Calculated properties

At the DFT (r2SCAN) level, the sodium iron oxide Na₄FeO₃ [Cc, monoclinic] (uniaxially strained by -1% along [001]) shows a net spin moment of 0.5 Bohr magnetons per atom.
According to MACE-MPA-0 (machine-learned potential), ordered AlP₀.₂As₀.₈ [I4̄, tetragonal] has a lowest optical-branch frequency at the BZ center (negative for an imaginary mode) of 117.3 cm^-1.
According to PET-OMat-S+D3(BJ) (machine-learned potential), Sn3Ge3N8 [Pm] has a lowest optical-branch frequency at the BZ center (negative for an imaginary mode) of -27.84 cm^-1.
According to DFT (PBE), SiZrO4 [I-4m2] (-1.2% biaxial strain in the (001) plane) has a strain energy of 3.249 meV/atom and a half-trace of the in-plane stress tensor (compression negative) of -3.507 GPa.
According to DFT (PBEsol), InAlBN₃ [P3m1, trigonal] has a cell volume per atom of 10 Å³/atom.
According to DFT (PBE), a 2D sheet of niobium telluride NbTe₂ (lattice fixed to that of MoTe₂) has a vacuum work function of 4.8 eV.
At the r²SCAN+D3(BJ) level, ordered ZrSe₁.₅Te₀.₅ [Cm, monoclinic] (-0.5% biaxial strain parallel to (100)) shows a distance from Zr to its farthest first-shell neighbor of 2.903 Å and a lattice strain Δd/d_0 of the (100) planes of 0.232 %.
According to DFT (PBEsol), ordered Sn₀.₂Si₀.₈C [I4̄m2, tetragonal] has a B_0 of 202 GPa.